First-principles data

Task: estimate the PBEsol on r2SCAN geometries result for vacancy-mediated migration of Na in Ta2N in P-31m (substituting for Ta, as a complex with a vacant Ta site) (remark: the same calculation in r2SCAN missed its lab check).
Answer: extrinsic diffusion activation energy (fixed vacancy concentration) 3.81 eV

Q: What does PBEsol on r2SCAN geometries give for vacancy-mediated migration of Os in TaSi2 in P6_222 (substituting for Ta, as a complex with a vacant Ta site) (remark: the same calculation in r2SCAN missed its lab check; an upper bound)?
A: The extrinsic diffusion activation energy (fixed vacancy concentration) is 5.52 eV.